DFT results

formula, symmetry, case, functional, remark, E_f [eV]
VB3, C2/m, "neutral B vacancy defect (7-fold site), 24-atom cell, V-rich", PET-OMat-S (machine-learned potential), -, 1.58
Cu2YBaGe2, P-3m1, "neutral Ge vacancy defect, 24-atom cell, from the pure elements", MACE-MPA-0 (machine-learned potential), -, 2.10
Y6Zn5Al, Cmmm, "neutral Zn vacancy (site 3 of 3), 36-atom cell, from the pure elements", PET-OMAD-S (machine-learned potential), -, 1.30
InNbO3, -, "neutral Nb vacancy in a sheet, 30-atom cell, from the pure elements", DFT (r2SCAN), doubtful, 7.35